DFT results

At the LAK on r2SCAN geometries level, an In atom (bonded to 6 O; to 7 O without the defect; 2.93 Å from the defect) at an O vacancy holding two H (charge +2; as one H on metal and a hydroxyl; the missing O was bonded to 2 In and 2 Zn; nearest metals In at 2.0 Å, In at 2.2 Å, Zn at 2.2 Å, Zn at 2.3 Å and Ga at 3.4 Å) in amorphous InGaZnO4 of low density (5.24 g/cm³) (remark: such values missed their lab check, which had only other elements; a learned potential made the glass; the sign means little, as η is near 1) shows a ¹¹⁵In nuclear quadrupole coupling constant (C_Q) of 168 MHz.